Computed values

With r2SCAN+rVV10, we obtain for the orthorhombic MnBiO3(210) surface (Pnma, No. 62) (remark: perhaps lowered by a distortion) a surface energy σ of 1.1 J/m².

With r2SCAN+rVV10, we obtain for the orthorhombic Cu2LaSb2(170) surface (Cmcm, No. 63) an E_vac − E_F of 4.0 eV.

With scattering in proportion to the density of states in r2SCAN with spin-orbit coupling, we obtain for rhombohedral PbSb2Te4 (R-3m, No. 166) (temperature: 900) an undoped Seebeck coefficient at 900 K (scattering rate proportional to the DOS) of -51 μV/K.

Calculations on orthorhombic SnRa2 (Pnma, No. 62) with HSE06 yield a calculated band gap E_g of 0.2 eV.

With r2SCAN, we obtain for the (110) surface plane of Ga-jadeite (GaNaSi2O6) a surface energy σ of 0.9 J/m².

Calculations on tetragonal Al3AgAs2Te2 (P-4m2, No. 115) with r2SCAN yield a mass density of 4.64 g/cm^3, a decomposition energy (negative if stable) of 34 meV atom⁻¹ and a cohesive energy of 3.49 eV atom⁻¹.

With r2SCAN, we obtain for rhombohedral Co3S8 (R-3, No. 148) a highest magnetic moment on any atom of 0.46 Bohr magnetons, a magnetisation μ_0M of 0.07 T, an absolute spin polarisation at the Fermi level of 100 % and a lowest energy among non-FM spin configurations, referenced to FM of 11 meV per magnetic atom.

With r2SCAN, we obtain for tetragonal PaLuO4 (P4/mmm, No. 123) an enthalpy of formation of -4.0 eV atom⁻¹.

With r2SCANh, we obtain for monoclinic V2In2O7 (C2/m, No. 12) a calculated band gap E_g of 1.4 eV.

Calculations on monoclinic Sn3BaS4 (P2_1/c, No. 14) (temperature: 900, bands: hse06, carriers: holes, doping: 19) with strained cells' stresses (r2SCAN+rVV10) yield an input longitudinal modulus for the AMSET calculation of 59 GPa.

With r2SCAN, we obtain for Sc2GeO5 (C2/c) (remark: without LO-TO splitting) an ω_max(Γ) of 848 1/cm.

Calculations on Ca4MnSe5 (I-4) with HSE06 yield a calculated direct gap E_g^dir of 3.50 eV and a calculated band gap including spin-orbit coupling of 3.38 eV.